compound; space group; case; theory; specific surface energy [J/m2]
Zr2Sn (001) surface; Pnma, No. 62; 4.6 Å film; DFT-PBEsol; 1.78
SrZrPdTe3; P21/m; (010) surface, 8.2 Å film; DFT (r2SCAN); 0.58